Calculated properties

| Compound | Space group | System | Functional | Remark | Result |
|---|---|---|---|---|---|
| Ti3ZnC2 MAX phase | - | neutral C vacancy, supercell size: 48 atoms | r²SCAN+D3(BJ)-ATM | - | DOS within ~0.4 eV of EF 0.466 states/eV per atom |
| diindium sulfide | R-3m, No. 166 | Cd replacing In (3-fold site), on 1 of 16 sublattice sites | hybrid DFT (HSE06) | doubtful: it includes the strain energy of another functional's geometry | substitutional energy -0.27 eV |
| Ta2Pd | P4/nmm | - | EAM (force field) | - | bulk elastic modulus 176 GPa |
| ScZr2In3(1 0 0) surface | Cmmm, No. 65 | 8.8 Å thin film | DFT (r2SCAN) | - | mean nearest-neighbor separation 3.072 angstrom; z_max − z_min of the slab's atomic positions 6.843 angstrom; shortest nearest-neighbor distance 3.046 angstrom |
| ScNbSi | P4/nmm, No. 129 | - | DFT (r2SCAN) | - | theoretical band gap 0.00 eV |
| ScFeC2 | P4/nmm | (100) surface, 8.3 Å film | hybrid DFT (HSE06) | - | magnetization M 0.58 μB/atom |
| Pt5TlAs | P4/mmm | - | DFT (r2SCAN) | - | lattice constant a 4.040 angstrom; unit-cell edge length c 7.202 angstrom |
| Pt10In5Ga | P2/m, No. 10 | - | hybrid DFT (HSE06) | - | DOS within ~0.4 eV of EF 0.252 states/eV per atom; mixing energy relative to Pt5Ga3 and Pt5In3 in the Pbam structure -1.775 meV/atom |